First-principles data

NaGeTaO₅ [C2/c]
functional: r2SCAN shifted to the HSE06 gap
refractive index along a* (λ = 589 nm): 1.86
index of refraction for b-polarized light (589 nm): 1.87
refractive index n in the crystallographic c direction at λ = 589 nm: 1.97

Th(HSO₄)₂(SO₄) [P-1]
functional: r2SCAN shifted to the HSE06 gap
index of refraction at 16° to the b-axis for a wavelength of 589 nm: 1.62
n (λ = 589 nm, E at 44° to c): 1.63
refractive index for 589 nm light polarised at an angle of 21° to the a-axis: 1.65

Ga₂O(PO₄) [P-1]
functional: r2SCAN shifted to the HSE06 gap
n (λ = 589 nm, E at 18° to c): 1.86
refractive index for 589 nm light polarised at an angle of 41° to the a-axis: 1.88
index of refraction at 23° to the b-axis for a wavelength of 589 nm: 1.89

AcUZrO₆ [P-31c]
functional: r2SCAN+U shifted to the HSE06 gap
refractive index at 589 nm (E ⊥ c): 2.05
refractive index n in the crystallographic c direction at λ = 589 nm: 1.91

CsPaSb₂ [R-3m]
functional: r2SCAN+rVV10 shifted to the HSE06 gap
refractive index at 589 nm (E ⊥ c): 3.45
refractive index n in the crystallographic c direction at λ = 589 nm: 3.56

AgBS₂O₈ [P4/ncc]
functional: r2SCAN shifted to the HSE06 gap
refractive index at 589 nm (E ⊥ c): 1.68
refractive index n in the crystallographic c direction at λ = 589 nm: 1.66

C₈H₅NO [P2₁/c]
functional: r2SCAN+rVV10 shifted to the HSE06 gap
refractive index for 589 nm light polarised at an angle of 28° to the a-axis: 1.52
index of refraction for b-polarized light (589 nm): 1.98
n (λ = 589 nm, E at 30° to c): 2.19

BaAlBrCl4 [C2/m]
functional: r2SCAN+rVV10 shifted to the HSE06 gap
index of refraction for b-polarized light (589 nm): 1.62
n (λ = 589 nm, E at 8° to c): 1.67
refractive index nearly perpendicular to (100) at a wavelength of 589 nm: 1.69

Y₃NiAlS₇ [P6₃]
functional: r2SCAN shifted to the HSE06 gap
refractive index at 589 nm (E ⊥ c): 2.55
refractive index n in the crystallographic c direction at λ = 589 nm: 2.61

Li2BaGeSe2S2 [C2]
functional: r2SCAN shifted to the HSE06 gap
refractive index for 589 nm light polarised at an angle of 8° to the a-axis: 2.29
index of refraction for b-polarized light (589 nm): 2.33
n(589 nm) nearly ⊥ ab: 2.33

ordered GeSe₀.₅S₀.₅ [R3m]
functional: r2SCAN+rVV10 shifted to the HSE06 gap
refractive index at 589 nm (E ⊥ c): 3.43
refractive index n in the crystallographic c direction at λ = 589 nm: 3.41

Mn₃Ti(PO₄)₄ [Pm]
functional: r2SCAN+U shifted to the HSE06 gap
n (λ = 589 nm, E at 22° to c): 1.62
index of refraction for b-polarized light (589 nm): 1.92
refractive index for 589 nm light polarised at an angle of 22° to the a-axis: 1.93

C₁₆H₁₁BrO₂ [P-1]
functional: r2SCAN+rVV10 shifted to the HSE06 gap
refractive index for 589 nm light polarised at an angle of 30° to the a-axis: 1.77
index of refraction at 31° to the b-axis for a wavelength of 589 nm: 1.98
n (λ = 589 nm, E at 37° to c): 2.05

RaBi₂F₁₂ [P1]
functional: r2SCAN shifted to the HSE06 gap
n (λ = 589 nm, E at 27° to c): 1.55
index of refraction at 52° to the b-axis for a wavelength of 589 nm: 1.57
refractive index for 589 nm light polarised at an angle of 46° to the a-axis: 1.58

RbAgNpBr₆ [P-31c]
functional: r2SCAN+rVV10 shifted to the HSE06 gap
refractive index at 589 nm (E ⊥ c): 1.93
refractive index n in the crystallographic c direction at λ = 589 nm: 1.87

LaCrO4 [I41/amd]
functional: r2SCAN+U shifted to the HSE06 gap
refractive index at 589 nm (E ⊥ c): 2.05
refractive index n in the crystallographic c direction at λ = 589 nm: 2.18